Compound & Space group & Case & Method & Electronic DOS in a window of about ±0.4 eV centered on the Fermi energy [states/eV per atom] \\
\hline
trigonal RhLa6Sb2 & P31m, No. 157 & neutral N_i center, 27-atom cell & GGA-PBEsol & 1.067 \\
tetragonal AlGa3In4Se8 & P-42m, No. 111 & - & OFR2 & 0.137 \\